LAK predicts that a neutral Ba vacancy (V_{Ba}) in Ba2LiO6Pt (space group #225) (vs. pure elements, 40 atoms/cell) (remark: doubtful: it includes the strain energy of another functional's geometry) has an E_f of 9.7 eV. mBEEF gives ZrIr2 (space group Fd-3m) an E_f of -0.8 eV/atom. DFT (r2SCAN) predicts that GaGeTa2V2 (space group #12) has an aggregate shear-wave velocity V_S of 3.176 km/s and a Debye temperature from elastic constants of 425.8 K. DFT (PBEsol) predicts that the (101) face of Bi4Ni (space group #125) (film thickness 9.0 Å) has a vacuum work function of 4.0 eV. DFT (PBEsol) gives YCuHf2N4 (space group Cmcm) a Debye temperature from elastic constants of 531.2 K. DFT (r2SCAN) gives a neutral Ga interstitial in Pt2GaSi (space group P21/m) (32-atom cell) a displacement d_max of the most displaced host atom of 0.352 Å. r²SCAN+SOC predicts that a neutral native Te interstitial (Te_{i}) in As3Sb2TeY6 (space group #2) (vs. pure elements, 36 atoms/cell) (remark: doubtful: it includes the strain energy of another functional's geometry) has an E_f of 3.1 eV. TASK predicts that the (001) face of orthorhombic CV2 (film thickness 12.5 Å) has a N(E) within ~0.2 eV of E_F of 0.364 states/eV per atom. HISS gives a (10-10) slab of Ag2CaIn (~8 Å thick, indexed on the ordered crystal's axes, outermost Ag replaced by Cu) a N(E) within ~0.2 eV of E_F of 0.332 states/eV per atom. DFT (PBEsol) predicts that PtTe2Ti6 (space group #189) has a N(E) within ~0.4 eV of E_F of 0.867 states/eV per atom. PET-MAD-S 1.6 (machine-learned potential) gives Nb5Ta3W6 (space group #38) an E_f of 0.0 eV/atom. DFT (r2SCAN) gives a Mo atom occupying a W lattice site (Mo_{W}) in monoclinic double perovskite strontium cobalt tungstate (1 of 4 replaced) a lattice parameter a of 5.608 Å, a lattice parameter b of 5.576 Å, a cell parameter along the c axis of 9.690 Å, an average distance from the dopant site to its 6 nearest neighbors of 1.922 Å and a volume change per atom of -0.315 %. hybrid DFT (HSE06) predicts that a Na atom occupying a Ca lattice site (Na_{Ca}) in dicalcium cuprate (space group #71) (1 of 10 replaced) has a N(E) within ~0.4 eV of E_F of 0.064 states/eV per atom. DFT (r2SCAN) predicts that BaCF (space group C2/m) has a lattice parameter a of 7.712 Å, a lattice parameter b of 4.383 Å and a cell parameter along the c axis of 7.663 Å. DFT (PBEsol) predicts that Cr7FeMn3Si5 (space group #160) (remark: doubtful: the cell and its end members may not have kept one structure) has a mixing energy relative to Mn3Fe8Si5 and Mn3Cr8Si5 in the Pm-3m structure of -12.49 meV per atom. hybrid DFT (HSE06) predicts that the (100) face of Cd3Mg2S5 (space group #44) (film thickness 8.1 Å) has a CBM depth below vacuum of 3.6 eV.